Computed values

Sc2AuSi3 in P-6m2, hexagonal / PET-MAD-S 1.6 (machine-learned potential) (remark: doubtful: it relaxed to a cell whose proportions differ from the given one's by over 8%; without LO-TO splitting) / top optical phonon: 382 cm-1
NiMn2TiO6 in R3, rhombohedral / OFR2 / largest spin moment on one atom: 4.043 μB
Ga3Al3P2Sb4 in Cm, monoclinic / PET-OMAD-S (machine-learned potential) / lowest optical phonon at the zone centre (negative if imaginary): 50.70 cm⁻¹
HgCdSTe in R3m, rhombohedral / GGA-PBEsol / energy of formation: -0.28 eV/atom
MgMnTeO6 in P312, trigonal / r2SCAN meta-GGA (remark: not the ground state) / bulk modulus: 139 GPa
InGa3PNSb2 in Pmm2, orthorhombic / r2SCAN meta-GGA / density: 5.598 g/cm³ / mean distance to the nearest neighbour: 2.391 Å / lattice constant a: 3.917 Å / lattice constant b: 4.061 Å / lattice constant c: 11.42 Å / mean distance from the Sb site to its 4 nearest neighbours: 2.676 Å
LaGdGeN2O2 in P3m1, trigonal / r2SCAN meta-GGA / volume: 17.3 Å³/atom
PbTaNO2 in Imma, orthorhombic / MGGAC / calculated smallest direct gap: 1.443 eV
Sr2SH2 in I4/mmm / GGA-PBEsol (remark: doubtful) / hole mass (harmonic mean over directions): 1.272 m_e
Pd7Cu in Fmmm, orthorhombic / GFN1-xTB (tight binding) / lowest optical phonon at the zone centre (negative if imaginary): 70.73 cm⁻¹
Nb6Cu7 in R-3m, rhombohedral / GGA-PBEsol (remark: without LO-TO splitting) / top optical phonon: 316 cm-1
LaB4C4 in P-6m2 / HSEsol / density of states within about 0.2 eV of the Fermi level: 0.298 states/eV per atom